{"compound": "atomic H adsorbed on Si-terminated IrSi(011) (axes b < a < c) precovered with 8.9 Cl per nm²", "system": "1.57 nm² cell", "method": "optB88-vdW//rev-vdW-DF2", "remark": "the same calculation in rev-vdW-DF2 missed its lab check on clean surfaces", "formation energy relative to H2(g) [eV]": -0.43, "E_ads − E_ads(clean surface), positive if weaker [eV]": -0.14}
{"compound": "CH2CH adsorbed on Al/Cu-terminated θ-CuAl2(101)", "method": "rev-vdW-DF2", "remark": "this method missed its lab check", "formation energy ΔEf with respect to gaseous CH4 and H2 [eV]": 2.05}